We ran r²SCAN on BaSrIr2N2 (space group P-4m2) and found that its V/N is 19.6 Å³ per atom.
When Y5Co2Te2 (space group Cmcm) is calculated with r2SCAN+rVV10, the d_NN(Co–Co) is 2.29 Å, the shortest Y–Co bond length is 2.81 Å and the shortest Y–Te bond length is 3.14 Å.
We ran r²SCAN on KGdPdO3 (space group C2/m) and found that its largest sphere-integrated spin magnetisation is 6.85 Bohr magnetons.
When LaAgInGa2 (space group I-4m2) is calculated with r²SCAN, the heat of formation is -0.56 eV/atom.